Calculated properties

crystal; symmetry; system; functional; remark; ΔE_f [eV]
Y8Si3Te3Se; R-3m; neutral Te vacancy, 30-atom cell, from the pure elements; r²SCAN+D3(BJ)-ATM; -; 4.3
GaInScN3; C2/m; neutral point defect V_Sc, vs. pure elements, 24 atoms/cell; LAK; doubtful: it includes the strain energy of another functional's geometry; 8.6
PdTl2ClBr3; Amm2; neutral point defect Cl_Tl, vs. pure elements, 28 atoms/cell; SevenNet-l3i5 (machine-learned potential); -; 2.3
VTi2Hf2N5; R-3m; neutral point defect v_V, vs. pure elements, 40 atoms/cell; r²SCAN+SOC; doubtful: it includes the strain energy of another functional's geometry; 1.6
FeHf6Se2; P31m; neutral point defect V_Se, vs. pure elements, 27 atoms/cell; r²SCAN-L; doubtful: it includes the strain energy of another functional's geometry; 3.9
ordered Sn0.3Ge0.1Si0.6; Cm; neutral point defect Ge_Si (site 1 of 6), vs. pure elements, 30 atoms/cell; DFT (PBEsol); -; -0.1
LiNaH2S2; C2; neutral point defect V_S, vs. pure elements, 24 atoms/cell; hybrid DFT (HSE06); -; 2.4
SnLa2CaN; P4/mmm; neutral point defect V_La, vs. pure elements, 30 atoms/cell; DFT (PBEsol); -; 1.7
Pd4Ti; I4/m; neutral point defect Ti_Pd, Pd-rich environment, 30 atoms per supercell; MACE-MPA-0 (machine-learned potential); -; 1.6
AgAu2Mg2; P4/mbm; neutral point defect Au_Mg, vs. pure elements, 30 atoms/cell; hybrid DFT (HSE06); doubtful: it includes the strain energy of another functional's geometry; 1.0
YLiB4H16; P-42m; neutral point defect V_B, vs. pure elements, 44 atoms/cell; r²SCAN+rVV10; doubtful: it includes the strain energy of another functional's geometry; 2.8
Zn5Ag2Ni; I4/mmm; neutral point defect V_Zn (13-fold site), vs. pure elements, 32 atoms/cell; DFT (r2SCAN); -; 0.1
RhSr3N3; P63/m; neutral point defect V_N, vs. pure elements, 28 atoms/cell; DFT (PBEsol); -; 1.2
BaPd2Al; R-3m; neutral Pd vacancy, 52-atom cell, from the pure elements; PET-OMat-S (machine-learned potential); -; 1.5
CrCuBaAs2; I-4m2; neutral point defect Cr_Cu, vs. pure elements, 25 atoms/cell; r²SCAN+rVV10; doubtful: it includes the strain energy of another functional's geometry; 0.1
In4NP3; Pmm2; neutral point defect P_In (next to 1 N), vs. pure elements, 32 atoms/cell; DFT (LDA); doubtful: it includes the strain energy of another functional's geometry; 1.5